Simulation summary

With HSE06 on r2SCAN geometries, we obtain for a Zn atom (bonded to 4 O; 3.56 Å from the defect) at an O vacancy (charge 0; the missing O was bonded to 2 Ga and 1 Zn; nearest metals Ga at 1.2 Å, Ga at 1.5 Å, Zn at 2.7 Å, Ga at 3.5 Å and Zn at 3.6 Å) in amorphous Ga-Zn oxide (Ga:Zn = 2:1) (remark: such values missed their lab check; a learned potential made the glass; includes a lasting rearrangement of the glass; the sign means little, as η is near 1) a ⁶⁷Zn NQCC (C_Q) of 10.8 MHz. With HSE06 on r2SCAN geometries, we obtain for a Zn atom (bonded to 5 O; to 4 O without the defect; 3.03 Å from the defect) at an O vacancy with one H 3.5 Å away (charge -1; as H on metal; the missing O was bonded to 2 In and 1 Zn; the metals nearest to the vacant site are In at 1.6 Å, Zn at 1.7 Å, Zn at 1.8 Å, In at 3.6 Å and Zn at 4.0 Å) in amorphous oxide with a metal composition of In:Ga:Zn = 2:1:2 (remark: such values missed their lab check; a learned potential made the glass; metals trap two of the electrons, and in HSE06 such forms are almost never as stable as charge +1) a ⁶⁷Zn NQCC (C_Q) of 13.1 MHz.